| Crystal | Case | Functional | Electron affinity (EA) [eV] |
|---|---|---|---|
| LaFI<sub>2</sub> | atomically thin sheet, bilayer, parallel stacking, I over La | HSE12 | 3.3 |